First-principles data

We ran transition-state theory on optB88-vdW//r²SCAN+rVV10 (no better than guessing on published processes) on the initial uptake of Mo(CO)6 after the inhibitor C6H6 (100 Pa; a full layer wherever it stays) on bare Mo(110) versus amorphous Si3N4 with 4.3 NH2 and 4.3 NH per nm² (precursor at 10 Pa) (remark: r2SCAN+rVV10 missed its lab check on sticking probabilities; first steps on ideal surfaces, not a film's selectivity; one patch of a glass that a learned potential made; the slab has a lower form; this approach missed its lab check on selectivity; uptake on Mo(110) is rough) and found that its log10 of the Mo(110)/Si3N4 uptake rate ratio at 150 °C is 3.6, its log10 of the Mo(110)/Si3N4 uptake rate ratio at 250 °C is 2.6 and its log10 of the Mo(110)/Si3N4 uptake rate ratio at 350 °C is 2.0.